r2SCAN predicts that N incorporated on the O sublattice (NO) in tetragonal Cs$_{4}$PtO$_{4}$ (space group I4/m) (site fraction 1/16) has a substitution energy of 3.51 eV. PBEsol predicts that Ga₃AlSe₂S₂Te₂ (space group P1, no. 1) has a volume of 26.5 Å³/atom.